Simulation summary

We ran HSE06 on La₂CdCu (Pm) (with the lattice vectors of La₂AuCu) and found that its density of states within about 0.2 eV of the Fermi energy is 0.836 states/eV per atom and its ⟨vF⟩ is 2.529 10⁵ m/s. We ran r²SCAN on InAl3P4 (P3m1) and found that its cell volume per atom is 22 Å³ per atom.